Simulation summary

Formula; Symmetry; System; Theory; Remark; Result
Mg3Y2Cu; #194; (10-10) surface plane, 5.1 Å film; SevenNet-0 (machine-learned potential); -; surface energy 0.7 J/m²
TaCuPt6; #123; -; r2SCAN; -; "lattice constant a 3.946 Å; lattice constant c 7.732 Å; density 19.51 g/cm³; mean distance to the nearest neighbour 2.762 Å; mean distance from Cu to its 12 nearest neighbours 2.772 Å"
AuCu4Ag2In2; #12; -; r²SCAN+SOC; -; energy of formation 0.0 eV per atom
corundum-type Ti2O3; #167; hydrogen-for-oxygen substitution (H_O), 16.7% H; HSE06; -; density of states within about 0.4 eV of the Fermi level 0.267 states/eV per atom
BaMgBiH; P4/nmm; -; EV93; -; hole mass (harmonic mean over directions) 0.326 m_e
Mo2W2Cr9; #160; -; r²SCAN+rVV10; -; "density of states within about 0.4 eV of the Fermi level 1.056 states/eV per atom; energy of mixing from W4Cr9 and Mo4Cr9 in the R-3m structure 0.214 meV/atom"
MgSiO3 post-perovskite; #63; arsenic-for-magnesium substitution (As_Mg), 1 in 6; r2SCAN; -; substitution energy 8.2 eV
CaZn7O8; P3m1; Hg substituting for Zn (site 3 of 3), 7.14% Hg; HSE06; -; "theoretical widest gap near the Fermi level 2.139 eV; theoretical gap between filled and empty levels 2.139 eV"
K2CaSnO4; #10; fluorine-for-oxygen substitution (F_O) (next to 1 Ca and 2 Sn), 1 in 16; PBEsol; -; "theoretical widest gap near the Fermi level 1.792 eV; theoretical gap between filled and empty levels 0.000 eV"
K2MgGeS4; I-42m; (100) surface, 3.8 Å film; WC; doubtful: it includes the strain energy of another functional's geometry; surface energy 0.3 J/m²
SbGaS2Te; #9; (0 1 0) surface plane, 9.3 Å film; HSE06; -; ionization potential 5.8 eV
Sr2CdO3; #71; (0 0 1) surface plane, 10.4 Å film; HSE06; -; surface energy 1.1 J/m²